Calculated properties

Task: estimate the r2SCAN ΔSCF result for a Ga atom (neighbours O at 1.82, 1.82, 1.89 and 1.89 Å; nearest metal In at 3.04 Å) in amorphous In-Ga-Zn oxide (In:Ga:Zn = 10:1:1) (defect-free, quenched sample 1) (remark: not checked against measurements; a learned potential made the glass).
Answer: core-level Ga 2p binding-energy shift (relative to its element's mean in the defect-free film) 0.45 eV

Q: What does PBEsol ΔSCF on HSE06 geometries give for a Ga atom (bonded to 6 O at 1.82 to 2.18 Å; 2.2 Å into the β-Ga2O3 from the interface) in a stack of a-SiO2/β-Ga2O3(010) (remark: atoms' shifts narrowly missed their lab check; one small model of the interface)?
A: The core-level Ga 2p binding-energy shift (relative to the mean line inside the β-Ga2O3) is 0.06 eV, the initial-state part of the Ga 2p shift (relative to the mean line inside the β-Ga2O3) is -0.16 eV and the final-state (screening) part of the Ga 2p shift (relative to the mean line inside the β-Ga2O3) is 0.22 eV.

Task: estimate the HSE06 ΔSCF on r2SCAN geometries result for a Ga atom (neighbours O at 1.79, 1.85, 1.86 and 1.94 Å; nearest metal Zn at 2.76 Å; 1.73 Å from the defect) at an O vacancy (charge +2; the missing O was bonded to 2 In and 1 Ga; nearest metals Ga at 1.7 Å, In at 2.5 Å, In at 2.7 Å, Zn at 3.1 Å and In at 3.4 Å) in low-density non-crystalline InGaZnO4 (mass density 4.75 g/cm³) (remark: not checked against measurements; a learned potential made the glass; without the cell's charged background, about 0.2 eV higher per unit of positive charge).
Answer: core-level Ga 2p binding-energy shift (relative to its element's mean in the defect-free film) 0.61 eV

Q: What does HSE06 ΔSCF on r2SCAN geometries give for a Ga atom (neighbours O at 1.83, 1.86 and 1.89 Å; H at 1.58 Å; nearest metal Zn at 2.98 Å; 1.58 Å from the defect) at an O vacancy holding one H (charge -1; as H on metal; the missing O was bonded to 2 Ga and 1 Zn; nearest metals Ga at 1.9 Å, Zn at 1.9 Å, Ga at 2.4 Å, Zn at 3.2 Å and Ga at 3.3 Å) in a-GaZnO (Ga:Zn = 1:1) (remark: not checked against measurements; a learned potential made the glass; metals trap two of the electrons, and in HSE06 such forms are almost never as stable as charge +1; without the cell's charged background, about 0.2 eV higher per unit of positive charge)?
A: The core-level Ga 2p binding-energy shift (relative to its element's mean in the defect-free film) is -0.24 eV.

Task: estimate the HSE06 ΔSCF on r2SCAN geometries result for the nearest metal to an H on metal at an O vacancy holding one H (charge -1; with two electrons trapped on metals) in amorphous mixed oxide of indium, gallium and zinc in the atomic proportions 4:2:3 (remark: not checked against measurements; a learned potential made the glass; without the cell's charged background, about 0.2 eV higher per unit of positive charge; some sites may ionize in a larger cell; some sites include a lasting rearrangement of the glass; most sites are probably less stable than at charge +1).
Answer: core-level Ga 2p binding-energy shift (relative to its element's mean in the defect-free film, mean over 5 sites where that is Ga) 0.10 eV, core-level Ga 2p binding-energy shift (relative to its element's mean in the defect-free film, lowest of 5 sites where that is Ga) -0.10 eV and core-level Ga 2p binding-energy shift (relative to its element's mean in the defect-free film, highest of 5 sites where that is Ga) 0.22 eV

Q: What does PBEsol ΔSCF on r2SCAN geometries give for a Bi_Ga center in monoclinic Ga2O3 (charge +2, on the Ga site with 6 O at 1.94 to 2.07 Å, atom: Ga with 6 O at 1.90 to 2.16 Å, 3.2 Å from the defect) (remark: such values missed their lab check, which had only other elements)?
A: The core-level Ga 2p binding-energy shift (relative to the same site in the perfect crystal) is 0.83 eV and the core-level Ga 2p binding-energy shift (relative to the mean over Ga's sites in the perfect crystal) is 0.77 eV.

Q: What does HSE06 ΔSCF on r2SCAN geometries give for a Ga atom (with a share of the trapped electrons; neighbours O at 1.84, 1.86 and 1.89 Å; nearest metal Ga at 2.74 Å; 1.43 Å from the defect) at an O vacancy (charge 0; the missing O was bonded to 2 Ga and 2 Zn; nearest metals Ga at 1.4 Å, Ga at 1.6 Å, Zn at 2.1 Å, Zn at 2.5 Å and Zn at 3.3 Å) in amorphous In-Ga-Zn oxide (In:Ga:Zn = 1:3:6) (remark: not checked against measurements; a learned potential made the glass)?
A: The core-level Ga 2p binding-energy shift (relative to its element's mean in the defect-free film) is -0.68 eV.

Q: What does HSE06 ΔSCF on r2SCAN geometries give for a Ga atom (neighbours O at 1.85, 1.89, 1.92, 2.06 and 2.30 Å; nearest metal Zn at 3.05 Å; 2.83 Å from the defect) at interstitial H (charge +1; as a hydroxyl; nearest metals Zn at 2.5 Å, In at 2.7 Å, Ga at 2.8 Å, Ga at 3.0 Å and In at 3.1 Å) in amorphous mixed oxide of indium, gallium and zinc in the atomic proportions 3:1:2 (remark: not checked against measurements; a learned potential made the glass; the structure isn't a minimum in HSE06; without the cell's charged background, about 0.2 eV higher per unit of positive charge)?
A: The core-level Ga 2p binding-energy shift (relative to its element's mean in the defect-free film) is 0.58 eV.

Q: What does HSE06 ΔSCF on r2SCAN geometries give for a V_As center in CuAu-type In0.5Ga0.5As (In and Ga in alternate (001) planes (the real alloy is mostly random), charge +1, atom: Ga with 3 As at 2.40 to 2.41 Å, 3.0 Å from the defect) (remark: such values missed their lab check, which had only other elements; one k-point can split like atoms by about 0.3 eV)?
A: The core-level Ga 2p binding-energy shift (relative to the perfect crystal) is 0.73 eV.

Q: What does LAK ΔSCF on r2SCAN geometries give for a Ga atom (neighbours O at 1.96, 2.02, 2.04, 2.06 and 2.23 Å; H at 1.61 Å; nearest metal Ga at 2.99 Å; 1.61 Å from the defect) at interstitial H (charge -1; as H on metal; nearest metals Ga at 1.6 Å, Ga at 2.6 Å, Ga at 3.1 Å, Ga at 3.2 Å and Ga at 3.3 Å) in amorphous In-Ga oxide (In:Ga = 1:5) (remark: not checked against measurements; a learned potential made the glass; usually not the lowest form at this charge; without the cell's charged background, about 0.2 eV higher per unit of positive charge)?
A: The core-level Ga 2p binding-energy shift (relative to its element's mean in the defect-free film) is -0.43 eV.

Q: What does r2SCAN ΔSCF give for a Ga atom (neighbours O at 1.83, 1.93, 1.95 and 2.01 Å; H at 1.81 Å; nearest metal Zn at 2.89 Å; 1.81 Å from the defect) at an O vacancy holding two H (charge +2; as one H on metal and a hydroxyl; the missing O was bonded to 2 In and 1 Ga; nearest metals Ga at 1.9 Å, In at 2.1 Å, In at 2.2 Å, Ga at 3.2 Å and Ga at 3.2 Å) in amorphous mixed oxide of indium, gallium and zinc in the atomic proportions 1:3:2 (remark: not checked against measurements; a learned potential made the glass; without the cell's charged background, about 0.2 eV higher per unit of positive charge)?
A: The core-level Ga 2p binding-energy shift (relative to its element's mean in the defect-free film) is 0.83 eV.

Task: estimate the r2SCAN ΔSCF result for the V_N-V_Ga complex in wurtzite GaN in P63mc (charge 0, atom: Ga with 4 N at 1.86 to 2.00 Å, 3.1 Å from the defect) (remark: such values missed their lab check, which had only other elements).
Answer: core-level Ga 2p binding-energy shift (relative to the perfect crystal) -0.64 eV, initial-state part of the Ga 2p shift (relative to the perfect crystal) -0.63 eV and final-state (screening) part of the Ga 2p shift (relative to the perfect crystal) -0.01 eV